At the r2SCAN+U level, triclinic FeO11V3Zn2 [P-1] shows a mean atoms-in-molecules (AIM) basin volume for Zn of 9.9 Å³, a mean atoms-in-molecules (AIM) basin volume for Fe of 7.6 Å³, a mean atoms-in-molecules (AIM) basin volume for V of 7.2 Å³ and a mean atoms-in-molecules (AIM) basin volume for O of 14.3 Å³. According to DFT (r2SCAN), monoclinic Ag3IO6 [C2/m] has a mean atoms-in-molecules (AIM) basin volume for Ag of 16.5 Å³, a mean atoms-in-molecules (AIM) basin volume for I of 8.9 Å³ and a mean atoms-in-molecules (AIM) basin volume for O of 12.1 Å³. According to r2SCAN+rVV10, triclinic C5H6AgClN4O6 [P-1] has a mean atoms-in-molecules (AIM) basin volume for Ag of 21.1 Å³, a mean atoms-in-molecules (AIM) basin volume for C of 7.9 Å³, a mean atoms-in-molecules (AIM) basin volume for O of 16.4 Å³, a mean atoms-in-molecules (AIM) basin volume for N of 12.5 Å³, a mean atoms-in-molecules (AIM) basin volume for H of 3.6 Å³ and a mean atoms-in-molecules (AIM) basin volume for Cl of 5.4 Å³. At the DFT (r2SCAN) level, Nb2V4C3S3 [C2/c] shows a mean atoms-in-molecules (AIM) basin volume for Nb of 11.7 Å³, a mean atoms-in-molecules (AIM) basin volume for V of 8.7 Å³, a mean atoms-in-molecules (AIM) basin volume for C of 11.5 Å³ and a mean atoms-in-molecules (AIM) basin volume for S of 18.2 Å³. At the DFT (r2SCAN) level, orthorhombic Al4LaPt2 [Pnma] shows a mean atoms-in-molecules (AIM) basin volume for La of 22.8 Å³, a mean atoms-in-molecules (AIM) basin volume for Pt of 35.4 Å³ and a mean atoms-in-molecules (AIM) basin volume for Al of 9.4 Å³. According to DFT (r2SCAN), tetragonal PdZnZr2 [P4/mmm] has a mean atoms-in-molecules (AIM) basin volume for Zr of 15.8 Å³, a mean atoms-in-molecules (AIM) basin volume for Pd of 22.9 Å³ and a mean atoms-in-molecules (AIM) basin volume for Zn of 19.4 Å³. At the DFT (r2SCAN) level, cubic FeRuTaTi [F-43m] shows a mean atoms-in-molecules (AIM) basin volume for Ti of 9.4 Å³, a mean atoms-in-molecules (AIM) basin volume for Ta of 14.5 Å³, a mean atoms-in-molecules (AIM) basin volume for Fe of 14.3 Å³ and a mean atoms-in-molecules (AIM) basin volume for Ru of 20.0 Å³. At the DFT (r2SCAN) level, hexagonal CaGaRh3Zn [P-6m2] shows a mean atoms-in-molecules (AIM) basin volume for Ca of 13.8 Å³, a mean atoms-in-molecules (AIM) basin volume for Rh of 20.4 Å³, a mean atoms-in-molecules (AIM) basin volume for Zn of 12.9 Å³ and a mean atoms-in-molecules (AIM) basin volume for Ga of 13.6 Å³. At the DFT (r2SCAN) level, orthorhombic AuLa3Zn [Cmcm] shows a mean atoms-in-molecules (AIM) basin volume for La of 28.2 Å³, a mean atoms-in-molecules (AIM) basin volume for Au of 33.6 Å³ and a mean atoms-in-molecules (AIM) basin volume for Zn of 27.6 Å³. According to r2SCAN+U, cubic FeO6RuSr2 [Fm-3m] has a mean atoms-in-molecules (AIM) basin volume for Sr of 15.7 Å³, a mean atoms-in-molecules (AIM) basin volume for Fe of 7.1 Å³, a mean atoms-in-molecules (AIM) basin volume for Ru of 9.4 Å³ and a mean atoms-in-molecules (AIM) basin volume for O of 12.2 Å³. According to r2SCAN+U, monoclinic Cu3F12RuTl2 [C2/m] has a mean atoms-in-molecules (AIM) basin volume for Tl of 33.9 Å³, a mean atoms-in-molecules (AIM) basin volume for Cu of 9.0 Å³, a mean atoms-in-molecules (AIM) basin volume for Ru of 10.6 Å³ and a mean atoms-in-molecules (AIM) basin volume for F of 14.5 Å³. At the DFT (r2SCAN) level, tetragonal La5Sn3 [I4/mcm] shows a mean atoms-in-molecules (AIM) basin volume for La of 28.2 Å³ and a mean atoms-in-molecules (AIM) basin volume for Sn of 42.1 Å³.